Calculated properties

The solute element Co at the (0001)-oriented free surface of Ru (P63/mmc, no. 194) (unreconstructed, with the B step (close-packed, with a triangular microfacet), on the vicinal (01-19) surface with terraces 10.5 Å wide on average, between A and B steps in turn, one Co per 8.1 Å of step, with Co in place of a step-edge Ru atom) was studied in PBEsol, where its height above the unrelaxed step edge equals -0.19 Å, its offset from the unrelaxed step edge towards the lower terrace equals -0.14 Å and its shortest Co-Ru distance equals 2.41 Å.

Within PBEsol, an atomic F adsorbate on the (100)-oriented surface of TiN (Fm-3m, no. 225) (unreconstructed, with the step along [010], on the vicinal (501) surface with terraces 10.5 Å wide, one F per 8.4 Å of step, with F at the step, bonded to 1 Ti of the step's edge and 1 Ti of the step's foot) is found to have a height above the unrelaxed step edge of -0.02 Å, an offset from the unrelaxed step edge towards the lower terrace of 1.89 Å and a shortest F-Ti distance of 2.04 Å.

The solute element Ge at the (111)-oriented free surface of Cu (Fm-3m, no. 225) (unreconstructed, with the A step (close-packed, with a square microfacet), on the vicinal (557) surface with terraces 12.4 Å wide, one Ge per 7.6 Å of step, with Ge in place of a top-layer Cu atom at the step's foot) was studied in PBEsol, where its height above the unrelaxed step edge equals -1.87 Å, its offset from the unrelaxed step edge towards the lower terrace equals 1.59 Å and its shortest Ge-Cu distance equals 2.46 Å.